Calculations on Co2NiIr2Al5 [Cm] with DFT (PBEsol) yield a density of states within about 0.4 eV of the Fermi level of 0.465 states/eV per atom, a spin polarisation near the Fermi level of 3.47 %, a largest spin moment on one atom of 0.374 μB and an energy of mixing from Co2Ni3Al5 and Co2Ir3Al5 in the C2/m structure of 13.75 meV/atom. With r2SCAN meta-GGA, we obtain for Pt substituting for Mo (site 1 of 2) in MoN [P31c] (1 in 24) a density of states within about 0.4 eV of the Fermi level of 0.357 states/eV per atom. With r2SCAN meta-GGA, we obtain for the Ru<sub>Al</sub> defect in Ti<sub>2</sub>AlC MAX phase [P6<sub>3</sub>/mmc, No. 194] (1 in 8) a density of states within about 0.4 eV of the Fermi level of 0.503 states/eV per atom. Calculations on Sc<sub>4</sub>Cu<sub>2</sub>GaAl [R-3m, No. 166] with HSE06 hybrid DFT yield a density of states within about 0.4 eV of the Fermi level of 0.453 states/eV per atom. With r2SCAN meta-GGA, we obtain for the Ge<sub>Al</sub> defect (12-fold site) in YCoAl<sub>5</sub> [P4/mmm, No. 123] (1 in 20) (remark: doubtful: the k-mesh, or the interpolation on it, may be too coarse) a density of states within about 0.4 eV of the Fermi level of 0.305 states/eV per atom. Calculations on the Al<sub>Fe</sub> defect in Fe<sub>2</sub>NiB<sub>2</sub> [P4/mbm, No. 127] (1 in 16) with r2SCAN meta-GGA yield a density of states within about 0.4 eV of the Fermi level of 0.501 states/eV per atom, a spin polarisation near the Fermi level of -29.81 %, a net spin moment of the cell of 34.48 μB and a largest spin moment on one atom of 2.303 μB. With r2SCAN meta-GGA, we obtain for Cu<sub>5</sub>AsSe<sub>6</sub> [C2/m, No. 12] a density of states within about 0.4 eV of the Fermi level of 0.470 states/eV per atom. Calculations on the Pb<sub>Sn</sub> defect (3-fold site) in Y<sub>3</sub>Co<sub>2</sub>Sn<sub>3</sub> [P-1, No. 2] (1 in 12) with r2SCAN meta-GGA yield a density of states within about 0.4 eV of the Fermi level of 0.613 states/eV per atom.